First-principles data

Within DFT-HSE06, Cu$_2$AuInS$_4$ (space group I$\bar{4}$2m) is found to have a calculated band gap E$_g$ of 0.00 eV.
Within DFT-HSE06, KNaGa$_2$Br$_8$ (space group R$\bar{3}$) is found to have a calculated band gap E$_g$ of 4.76 eV.
Within r²SCAN+rVV10, NH$_4$CdPO$_4$·H$_2$O (space group Pnma) is found to have a hole effective mass along b of 1.4 m_e and a c-axis hole effective mass of 7.5 m_e.
LaRhSi$_2$ (space group P2$_1$/m) was studied in DFT-r2SCAN, where its nearest-neighbour bond length d(Rh–Si) equals 2.37 Å and its nearest-neighbour bond length d(La–Si) equals 3.08 Å.
Ce$_5$Y$_3$N$_8$ (space group R$\bar{3}$m) was studied in DFT-r2SCAN, where its mean Bader effective charge Q$_B$ of Ce equals 1.78 e, its mean Bader effective charge Q$_B$ of Y equals 1.92 e and its mean Bader effective charge Q$_B$ of N equals -1.83 e.
Sr$_3$MnNb$_2$O$_9$ (space group P$\bar{3}$m1) was studied in r²SCAN+U, where its site-averaged Mn spin moment (incl. induced contributions) equals 5 μ_B.
Within DFT-r2SCAN, CoC$_2$N$_4$H$_2$ (space group Pnnm) is found to have a nearest-neighbour bond length d(N–H) of 1.02 Å, a nearest-neighbour bond length d(C–N) of 1.17 Å and a nearest-neighbour bond length d(Co–N) of 2.05 Å.
Tl$_2$Np$_3$SnS$_8$ (space group R3m) was studied in r²SCAN+rVV10, where its total magnetic moment per atom equals 0.00 Bohr magnetons per atom.
Within DFT-r2SCAN, MgPt$_2$Si (space group Cmcm) is found to have a mean Bader effective charge Q$_B$ of Mg of 1.65 e, a mean Bader effective charge Q$_B$ of Pt of -1.37 e and a mean Bader effective charge Q$_B$ of Si of 1.09 e.
Within DFT-r2SCAN, Co$_2$AsTe (space group P$\bar{6}$m2) is found to have a ρλ figure of merit along the worst transport axis of 15.7 ×10⁻¹⁶ Ω m² and a charge-current spin polarization P$_j$ of 52 %.
Within r²SCAN+rVV10, NiMnSe2 (space group P4/mmm) is found to have an α$_s$ (opaque sample) of 60 %, a T$_{vis}$ of a 10 nm film of 32 % and an average imaginary part of the interband relative permittivity (800–2500 nm) of 7.0.
Ba$_2$Au$_3$As (space group Fmmm) was studied in DFT-r2SCAN, where its average Bader volume of Ba equals 26.4 Å³, its average Bader volume of Au equals 29.1 Å³ and its average Bader volume of As equals 28.4 Å³.